First-principles data

| formula | space group | case | theory | remark | result |
|---|---|---|---|---|---|
| TaV2SiC4 | P3m1 | +2% biaxial strain in the (10-10) plane | DFT (r2SCAN) | - | unit cell dimension c 10.89 Å; mass density 6.188 g/cm^3; nearest-neighbor distance averaged over all atoms 1.951 Å; shortest C nearest-neighbour distance 1.905 Å; distance from carbon to the furthest atom in its first coordination sphere 2.082 Å; lattice strain Δd/d0 of the (10-10) planes -1.521 % |
| PbTl2Se2O8 | R-3m | - | hybrid DFT (HSE06) | - | calculated Eg 4.96 eV |
| Ca3Nb2O8 | C2/m, monoclinic | - | DFT (r2SCAN) | doubtful | harmonic mean of the directional hole effective masses 2.472 m₀ |
| AlAsGaSb | Pmc21, orthorhombic | +1% isotropic strain within the (100) plane | DFT-PBEsol | - | energy relative to the unstrained structure 2.041 meV/atom; ⟨σ∥⟩ (tension positive) 1.264 GPa |
| Ba2O9SrW2 | R-3m, rhombohedral | applied [1-100]–[0001] shear of +3.38% | BLYP | - | energy relative to the unstrained structure 2.182 meV/atom; τ 1.416 GPa |
| Ga3AlP2As2 | R3m | - | PET-MAD-S 1.6 (machine-learned potential) | - | mean atomic volume 21.5 A^3/atom |
| AlIn3P3Sb | Pm, monoclinic | ε_[100] = +1.2%, uniaxial | DFT-PBEsol | - | mean atomic volume 26.1 A^3/atom |
| AuNbTa2 | P4/mmm, tetragonal | - | hybrid DFT (HSE06) | - | heat of formation -0.07 eV per atom |
| Cu2GeS2Se | Imm2, orthorhombic | +1% isotropic strain within the (001) plane | DFT-PBEsol | without LO-TO splitting | maximum zone-center phonon frequency (no LO-TO splitting) 370 cm⁻¹ |
| CoSi2 | I4/mcm, tetragonal | - | DFT (r2SCAN) | without LO-TO splitting | maximum zone-center phonon frequency (no LO-TO splitting) 438 cm⁻¹ |
| Ca4Nb2O9 | P63/m, hexagonal | - | DFT (r2SCAN) | - | wavenumber of the lowest-lying optical phonon at the Brillouin zone centre (negative if imaginary) -75.20 cm⁻¹; ε∞ (isotropic average) 3.639; mean long-wavelength refractive index 1.908; optical birefringence (extraordinary minus ordinary) -0.129 |
| C4MoTaTi2 | P2/m, monoclinic | - | DFT-PBEsol | - | room-temperature resistivity 32.0 μΩ·cm |